First-principles data

Crystal; Space group; Case; Method; DOS within ~0.4 eV of E_F [states/eV per atom]
La2Ir4CuGa3; P-4m2; neutral Ir vacancy (site 2 of 3), 30-atom cell; DFT-r2SCAN; 0.456
Ba2Mg17; R-3m; neutral Mg vacancy (10-fold site), 38-atom cell; DFT-HSE06; 0.471